DFT results

the reaction Ru(Me-amd)(CO)2* → Ru(CO)2* + Me-amd* on Ru/Si-terminated CsCl-type RuSi(110), Me-amd: N,N'-dimethylacetamidinate | RPBE//rev-vdW-DF2 (remark: this method puts whole depositions too far uphill) | ΔE_rxn (species adsorbed separately): -0.06 eV
w-CoO(0001) with a bridging OH density of 5.7 × 10¹⁴ cm⁻² (Co native oxide model), reaction [C2H3O2]* + Ru(tmm)(CO)3 → [C2H3O2]Ru(tmm)(CO)2* + CO (Ru(tmm)(CO)3 = tricarbonyl(trimethylenemethane)ruthenium) at a full inhibitor layer of acetic acid (bound by AcOH + OH* → C2H3O2* + H2O; 5.7 per nm²), 1.40 nm² cell | rev-vdW-DF2//r2SCAN+rVV10 (remark: not checked against measurements; this method nearly closes the oxide's gap) | ΔEr for forming the adsorbed products from the non-interacting reactants: 1.42 eV | reaction energy from the separated reactants to the separated products: 1.38 eV